[hybrid DFT (HSE06)] Sr5Ag2O8 (I4/mmm): calculated band-gap energy = 2.3 eV
[hybrid DFT (HSE06)] AlLa3S6 (Cmc2_1): calculated band-gap energy = 3.1 eV
[hybrid DFT (HSE06)] Bi2Ba4O (I4mm): calculated band-gap energy = 1.1 eV
[G0W0 with spin-orbit coupling] Zn2SiSe4 (I-4): calculated band-gap energy = 3.1 eV
[DFT (r2SCAN)] Al2Ca5Si3O14 (C2/c): calculated band-gap energy = 5.6 eV
[DFT (r2SCAN)] Nb16N (P4/mmm), spin polarization neglected: calculated band-gap energy = 0.0 eV
[DFT (r2SCAN)] Os2Zr4C (Fd-3m): calculated band-gap energy = 0.0 eV
[r2SCANh] CrSc7Au8S16 (R-3m): calculated band-gap energy = 2.0 eV
[r2SCANh] Ba3GeO5 (I4/mcm): calculated band-gap energy = 4.5 eV
[HSEsol] Be5Cd24MgSe30 (C2): calculated band-gap energy = 1.9 eV
[hybrid DFT (HSE06)] Y2O5Te (P2_1/c): calculated band-gap energy = 4.8 eV
[hybrid DFT (HSE06)] MgTeO4 (P21/c): calculated band-gap energy = 3.4 eV
[r2SCAN+rVV10] α-GaGeTe: calculated band-gap energy = 0.5 eV
[hybrid DFT (HSE06)] Sn16Be15MgP32 (P-4): calculated band-gap energy = 1.7 eV
[r2SCAN+D4] TiSeS (P21/m): calculated band-gap energy = 0.0 eV
[DFT (r2SCAN)] Sn3RhSr3 (C2/m): calculated band-gap energy = 0.0 eV